[harmonic transition-state theory on rev-vdW-DF2] loss of one H atom from adsorbed Rh(CH2CHCH2)(CO)2 to the Al/Rh-terminated RhAl(110) surface, leaving Rh(CH2CHCH)(CO)2* and H* (remark: this method missed its lab check on barriers): log10 of the rate constant of the forward reaction in s⁻¹ at 200 °C = 3.2, log10 of the rate constant of the forward reaction in s⁻¹ at 300 °C = 4.9, log10 of the rate constant of the forward reaction in s⁻¹ at 400 °C = 6.2, log10 k_b (s⁻¹ per site, unit coverages) at 300 °C = 4.0, common logarithm of the reaction probability per molecule striking the surface from the gas at 300 °C = 0.0
[harmonic transition-state theory on optB88-vdW//rev-vdW-DF2] reaction Rh(chd)* + O* → Rh* + cyclo[CH(O)CHCH2CH2CHCH]* on Rh(211), chd: 1,3-cyclohexadiene (remark: the same calculation in rev-vdW-DF2 missed its lab check on barriers; the barrier may be too low, as DFT didn't follow the whole path): log₁₀(k_1/s⁻¹), forward step, per site with θ = 1 for each adsorbed reactant, T = 200 °C = -14.3, log₁₀(k_1/s⁻¹), forward step, per site with θ = 1 for each adsorbed reactant, T = 300 °C = -9.6, log₁₀(k_1/s⁻¹), forward step, per site with θ = 1 for each adsorbed reactant, T = 400 °C = -6.2, log10 k_b (s⁻¹ per site, unit coverages) at 300 °C = 3.4